DFT results

zinc blende gallium(III) arsenide, tantalum in an interstitial position (Ta_i), net charge: +2, number of unpaired electrons: 3 by r²SCAN → Ta self-force constant (same in all directions) 8.6 eV/Å²